DFT results

formula  symmetry  case  theory  remark  result
V₅Cr₄Ru  #123  treated as non-magnetic  r2SCAN meta-GGA  -  V/N 12.4 Å³ per atom
full-Heusler Rh₂MnPb  -  (331) slab  r2SCAN meta-GGA  -  work function 4.18 eV
potassium yttrium carbonate (KY(CO₃)₂)  #15  -  r2SCAN meta-GGA  -  ΔEf -2.32 eV per atom
CaV4O6  P21/m  -  a test of r²SCAN+U's magnetic order (no splitting calculated)  not an altermagnet  average altermagnetic splitting ⟨ΔE⟩ from HSE06 0.000 eV
Zr₂Nb₂C₃  #166  -  r2SCAN meta-GGA  -  ΔEf -0.82 eV per atom
Sc4GeS2  I41/amd  -  r2SCAN meta-GGA  -  ΔEf -1.46 eV per atom
SiPo  #160  -  r²SCAN+rVV10  -  modulus of rigidity 31 GPa; modulus of elasticity in tension 73 GPa
LaBi₃Ni₄O₁₂  #1  -  r2SCAN meta-GGA  the magnetic order is undecided  maximum local magnetic moment 1.35 Bohr magnetons; saturation magnetic polarisation Js 0.21 T; lowest energy among non-FM spin configurations, referenced to FM 0.0 meV per magnetic atom